Calculated properties

Crystal	Space group	Method	Magnetic moment per atom [Bohr magnetons per atom]
Sr3PBr3	#214	r2SCAN+rVV10	0.00
In7Te8Cl5	#1	r2SCAN+rVV10	0.00